According to MS-B86bl, the (110) surface of Mg3PtPd2 [P4/mmm] (12.7 Å film) has a work function of 3.98 eV.
At the SG4 level, the Pt2GeBi(100) surface [No. 57] (t_film = 7.8 Å) shows a work function of 4.06 eV.